{"compound": "amorphous 2:1:1 indium-gallium-zinc oxide", "system": "In atom (bonded to 5 O; 3.65 Å from the defect) at an O vacancy with one H 2.3 Å away (charge -1; as H on metal; the missing O was bonded to 1 In and 2 Ga; the metals nearest to the vacant site are Ga at 1.7 Å, In at 1.7 Å, Ga at 2.2 Å, Zn at 3.2 Å and In at 3.2 Å)", "method": "LAK on r²SCAN geometries", "remark": "such values missed their lab check, which had only other elements; a learned potential made the glass; it may ionize in a larger cell; metals trap two of the electrons, and in HSE06 such forms are almost never as stable as charge +1", "C_Q (e²qQ/h) of ¹¹⁵In [MHz]": -337}
{"compound": "amorphous In-Zn oxide (In:Zn = 1:2)", "system": "In atom (bonded to 5 O; 3.25 Å from the defect) at an O vacancy holding one H (charge +1; as H on metal; the missing O was bonded to 2 In and 1 Zn; nearest metals Zn at 1.8 Å, In at 2.0 Å, In at 2.3 Å, In at 3.2 Å and Zn at 3.5 Å)", "method": "HSE06 on r²SCAN geometries", "remark": "such values missed their lab check, which had only other elements; a learned potential made the glass", "C_Q (e²qQ/h) of ¹¹⁵In [MHz]": 155}
{"compound": "amorphous 3:1:2 indium-gallium-zinc oxide", "system": "In atom (bonded to 5 O; 3.50 Å from the defect) at an O vacancy (charge +2; the missing O was bonded to 2 In, 1 Ga and 1 Zn; nearest metals In at 2.0 Å, Ga at 2.1 Å, In at 2.6 Å, Zn at 2.8 Å and Zn at 3.2 Å)", "method": "DFT-r2SCAN", "remark": "such values missed their lab check, which had only other elements; a learned potential made the glass; includes a lasting rearrangement of the glass; the sign means little, as η is near 1", "C_Q (e²qQ/h) of ¹¹⁵In [MHz]": -134, "η_Q": 0.96}
{"compound": "amorphous In-Ga-O with In:Ga = 2:1", "system": "In atom (bonded to 5 O; 3.49 Å from the defect) at an O vacancy holding one H (charge -1; as H on metal; the missing O was bonded to 2 In and 1 Ga; nearest metals Ga at 1.6 Å, In at 1.9 Å, In at 2.4 Å, In at 3.1 Å and Ga at 3.1 Å)", "method": "DFT-r2SCAN", "remark": "such values missed their lab check, which had only other elements; a learned potential made the glass; metals trap two of the electrons, and in HSE06 such forms are almost never as stable as charge +1", "C_Q (e²qQ/h) of ¹¹⁵In [MHz]": 222, "η_Q": 0.58}
{"compound": "amorphous In-Zn-O with In:Zn = 5:1", "system": "In atom (bonded to 6 O at 2.10 to 2.33 Å), sample 7, generated by quenching, no defect introduced", "method": "HSE06 on r²SCAN geometries", "remark": "such values missed their lab check, which had only other elements; a learned potential made the glass", "C_Q (e²qQ/h) of ¹¹⁵In [MHz]": -175}
{"compound": "amorphous 5:1:3 indium-gallium-zinc oxide", "system": "In atom (bonded to 5 O at 2.05 to 2.57 Å), sample 5, generated by quenching, no defect introduced", "method": "HSE06 on r²SCAN geometries", "remark": "such values missed their lab check, which had only other elements; a learned potential made the glass; the sign means little, as η is near 1", "C_Q (e²qQ/h) of ¹¹⁵In [MHz]": -347}
{"compound": "amorphous In-Ga-Zn oxide (In:Ga:Zn = 2:3:1)", "system": "In atom (bonded to 5 O; to 4 O without the defect; 3.90 Å from the defect) at an O vacancy (charge 0; the missing O was bonded to 2 Ga and 1 Zn; nearest metals Ga at 0.9 Å, Ga at 2.0 Å, Zn at 2.2 Å, Zn at 2.9 Å and Ga at 3.2 Å)", "method": "HSE06 on r²SCAN geometries", "remark": "such values missed their lab check, which had only other elements; a learned potential made the glass; includes a lasting rearrangement of the glass", "C_Q (e²qQ/h) of ¹¹⁵In [MHz]": -288}
{"compound": "amorphous In-Ga-O with In:Ga = 3:1", "system": "In atom (bonded to 6 O; 2.91 Å from the defect) at interstitial H (charge -1; as a hydroxyl; nearest metals Ga at 2.3 Å, In at 2.7 Å, In at 2.8 Å, In at 2.9 Å and In at 3.1 Å)", "method": "LAK on r²SCAN geometries", "remark": "such values missed their lab check, which had only other elements; a learned potential made the glass; metals trap two of the electrons, and in HSE06 such forms are almost never as stable as charge +1; includes a lasting rearrangement of the glass", "C_Q (e²qQ/h) of ¹¹⁵In [MHz]": 173}
{"compound": "amorphous In-Zn-O with In:Zn = 2:1", "system": "In atom (bonded to 5 O; 3.49 Å from the defect) at an O vacancy (charge +2; the missing O was bonded to 3 In; nearest metals In at 2.0 Å, In at 2.5 Å, In at 3.4 Å, In at 3.5 Å and In at 3.7 Å)", "method": "DFT-r2SCAN", "remark": "such values missed their lab check, which had only other elements; a learned potential made the glass", "C_Q (e²qQ/h) of ¹¹⁵In [MHz]": -124, "η_Q": 0.39}
{"compound": "amorphous 4:1:1 indium-gallium-zinc oxide", "system": "In atom (bonded to 5 O at 2.12 to 2.22 Å), sample 7, generated by quenching, no defect introduced", "method": "HSE06 on r²SCAN geometries", "remark": "such values missed their lab check, which had only other elements; a learned potential made the glass", "C_Q (e²qQ/h) of ¹¹⁵In [MHz]": 127}
{"compound": "amorphous In-Ga-O with In:Ga = 1:2", "system": "In atom (bonded to 6 O; to 5 O without the defect; 3.96 Å from the defect) at interstitial H (charge -1; as H on metal; nearest metals Ga at 1.6 Å, Ga at 2.2 Å, Ga at 2.6 Å, In at 2.8 Å and Ga at 3.1 Å)", "method": "HSE06 on r²SCAN geometries", "remark": "such values missed their lab check, which had only other elements; a learned potential made the glass; usually not the lowest form at this charge", "C_Q (e²qQ/h) of ¹¹⁵In [MHz]": -258}
{"compound": "amorphous In-Zn oxide (In:Zn = 1:3)", "system": "In atom (with a share of the trapped electrons; neighbours O at 2.20, 2.28, 2.29 and 2.31 Å; nearest metal Zn at 2.73 Å; 1.7 Å from the defect) at an O vacancy with one H 3.4 Å away (charge -1; as H on metal; the missing O was bonded to 3 In and 1 Zn; the metals nearest to the vacant site are In at 1.7 Å, Zn at 2.0 Å, Zn at 2.2 Å, Zn at 2.7 Å and Zn at 3.0 Å)", "method": "DFT-r2SCAN", "remark": "such values missed their lab check, which had only other elements; a learned potential made the glass; it may ionize in a larger cell; metals trap two of the electrons, and in HSE06 such forms are almost never as stable as charge +1", "C_Q (e²qQ/h) of ¹¹⁵In [MHz]": -203, "η_Q": 0.54}
{"compound": "amorphous In-Zn-O with In:Zn = 1:1", "system": "In atom (with a share of the trapped electrons; neighbours O at 2.13, 2.18, 2.22, 2.25 and 2.62 Å; nearest metal Zn at 2.74 Å; 1.96 Å from the defect) at an O vacancy (charge 0; the missing O was bonded to 3 In and 1 Zn; nearest metals Zn at 1.6 Å, In at 2.0 Å, In at 2.0 Å, In at 2.9 Å and In at 3.1 Å)", "method": "LAK on r²SCAN geometries", "remark": "such values missed their lab check, which had only other elements; a learned potential made the glass", "C_Q (e²qQ/h) of ¹¹⁵In [MHz]": 249, "η_Q": 0.73}
{"compound": "amorphous In-Ga-O with In:Ga = 1:5", "system": "In atom (bonded to 6 O; 3.59 Å from the defect) at an O vacancy (charge +2; the missing O was bonded to 3 Ga; nearest metals Ga at 1.9 Å, Ga at 2.2 Å, Ga at 2.8 Å, Ga at 3.0 Å and Ga at 3.3 Å)", "method": "LAK on r²SCAN geometries", "remark": "such values missed their lab check, which had only other elements; a learned potential made the glass; includes a lasting rearrangement of the glass", "C_Q (e²qQ/h) of ¹¹⁵In [MHz]": -222}
{"compound": "amorphous In-Ga-O with In:Ga = 1:1", "system": "In atom (bonded to 5 O; 2.60 Å from the defect) at interstitial H (charge +1; as a hydroxyl; nearest metals Ga at 2.5 Å, In at 2.6 Å, Ga at 2.6 Å, Ga at 2.7 Å and In at 2.8 Å)", "method": "HSE06 on r²SCAN geometries", "remark": "such values missed their lab check, which had only other elements; a learned potential made the glass; includes a lasting rearrangement of the glass", "C_Q (e²qQ/h) of ¹¹⁵In [MHz]": -156}
{"compound": "amorphous 3:1:1 indium-gallium-zinc oxide", "system": "In atom (bonded to 6 O; 3.57 Å from the defect) at an O vacancy holding one H (charge +1; as H on metal; the missing O was bonded to 1 In and 2 Ga; nearest metals Ga at 1.9 Å, Ga at 2.2 Å, In at 2.8 Å, In at 3.4 Å and In at 3.5 Å)", "method": "HSE06 on r²SCAN geometries", "remark": "such values missed their lab check, which had only other elements; a learned potential made the glass", "C_Q (e²qQ/h) of ¹¹⁵In [MHz]": 193}
{"compound": "amorphous form of In2O3", "system": "In atom (bonded to 6 O at 2.12 to 2.26 Å), sample 5, generated by quenching, no defect introduced", "method": "DFT-r2SCAN", "remark": "such values missed their lab check, which had only other elements; a learned potential made the glass", "C_Q (e²qQ/h) of ¹¹⁵In [MHz]": 192, "η_Q": 0.70}
{"compound": "amorphous 2:2:1 indium-gallium-zinc oxide", "system": "In atom (bonded to 5 O; 2.62 Å from the defect) at interstitial H (charge -1; as a hydroxyl; nearest metals In at 2.6 Å, Ga at 2.7 Å, In at 2.8 Å, Ga at 2.8 Å and In at 2.8 Å)", "method": "LAK on r²SCAN geometries", "remark": "such values missed their lab check, which had only other elements; a learned potential made the glass; metals trap two of the electrons, and in HSE06 such forms are almost never as stable as charge +1; includes a lasting rearrangement of the glass", "C_Q (e²qQ/h) of ¹¹⁵In [MHz]": -297}
{"compound": "amorphous 2:1:3 indium-gallium-zinc oxide", "system": "In atom (bonded to 6 O; to 5 O without the defect; 2.54 Å from the defect) at interstitial H (charge -1; as a hydroxyl; nearest metals Zn at 2.1 Å, Zn at 2.3 Å, Zn at 2.4 Å, In at 2.5 Å and In at 2.7 Å)", "method": "HSE06 on r²SCAN geometries", "remark": "such values missed their lab check, which had only other elements; a learned potential made the glass; the structure isn't a minimum in HSE06; metals trap two of the electrons, and in HSE06 such forms are almost never as stable as charge +1; includes a lasting rearrangement of the glass", "C_Q (e²qQ/h) of ¹¹⁵In [MHz]": 243}
{"compound": "amorphous 1:3:6 indium-gallium-zinc oxide", "system": "In atom (bonded to 5 O at 2.12 to 2.23 Å), sample 6, generated by quenching, no defect introduced", "method": "HSE06 on r²SCAN geometries", "remark": "such values missed their lab check, which had only other elements; a learned potential made the glass", "C_Q (e²qQ/h) of ¹¹⁵In [MHz]": 202}
{"compound": "amorphous 3:2:1 indium-gallium-zinc oxide", "system": "In atom (bonded to 5 O; 3.94 Å from the defect) at an O vacancy (charge +2; the missing O was bonded to 1 In and 2 Ga; nearest metals Ga at 1.7 Å, In at 2.3 Å, Ga at 2.9 Å, Ga at 3.0 Å and In at 3.5 Å)", "method": "HSE06 on r²SCAN geometries", "remark": "such values missed their lab check, which had only other elements; a learned potential made the glass", "C_Q (e²qQ/h) of ¹¹⁵In [MHz]": -189}
{"compound": "amorphous 10:1:1 indium-gallium-zinc oxide", "system": "In atom (with a share of the trapped electrons; neighbours O at 2.19, 2.19, 2.20 and 2.24 Å; nearest metal In at 3.01 Å; 2.76 Å from the defect) at interstitial H (charge -1; as a hydroxyl; nearest metals Ga at 2.7 Å, Zn at 2.7 Å, In at 2.8 Å, In at 3.0 Å and In at 3.2 Å)", "method": "HSE06 on r²SCAN geometries", "remark": "such values missed their lab check, which had only other elements; a learned potential made the glass; it may ionize in a larger cell; metals trap two of the electrons, and in HSE06 such forms are almost never as stable as charge +1; includes a lasting rearrangement of the glass", "C_Q (e²qQ/h) of ¹¹⁵In [MHz]": -189, "η_Q": 0.51}
{"compound": "amorphous 2:1:2 indium-gallium-zinc oxide", "system": "In atom (bonded to 5 O at 2.07 to 2.23 Å) (the higher in coupling of 2 such), sample 5, generated by quenching, no defect introduced", "method": "DFT-r2SCAN", "remark": "such values missed their lab check, which had only other elements; a learned potential made the glass", "C_Q (e²qQ/h) of ¹¹⁵In [MHz]": 273, "η_Q": 0.42}